Formula & Symmetry & Case & Method & Result \\
\hline
SrSnO2 & Pmmn, orthorhombic & - & r²SCAN & computed minimum direct band gap 1.420 eV \\
Au2BrI & P-42_1m, tetragonal & -1% uniaxial strain along [110] & PET-MAD-S 1.6+D3(BJ) (machine-learned potential) & average volume per atom 29.4 A^3/atom \\